DFT results

[DFT-r2SCAN] silver at the Σ7 (0001) twist grain boundary in hexagonal close-packed ruthenium, one solute atom per 1.33 nm² (remark: not checked against measurements): free-surface segregation energy, ΔE_seg^FS, relative to substitutional solute in bulk Ru, for the lowest-energy site on either fracture surface (negative = segregation favored) = -1.92 eV